Computed values

Compound & System & Method & Remark & Transition level above valence band of bixbyite In2O3 (+2/0) [eV] \\
\hline
O vacancy decorated with 2 H atoms close to the a-Al₂O₃/bixbyite-In₂O₃(001) interface & 2.4 Å into the bixbyite In2O3 from interface 1 & r²SCAN & one site in one model; one charge is only metastable; the same calculation in HSE06 missed its lab check & 2.55 \\